Computed values

Q: What does PBEsol on HSE06 geometries give for Mo replacing Ga (Mo_Ga) in hexagonal gallium nitride (charge +1, spin 1, about C3v symmetry, nucleus: Ga with 4 N at 1.93 to 1.98 Å, 3.24 Å from the atom with the most spin, mean of 6 alike) (remark: the isotropic part lacks core polarization)?
A: The isotropic hf interaction constant a of ⁶⁹Ga is 53.1 MHz and the ⁶⁹Ga anisotropic hyperfine parameter b (A∥ = a + 2b) is 2.68 MHz.